Q: What does r²SCAN give for Ni<sub>3</sub>Pb<sub>2</sub>PtSi<sub>2</sub> (space group Pm, #6)?
A: The DOS near E<sub>F</sub> (about ±0.2 eV) is 0.349 states/eV per atom.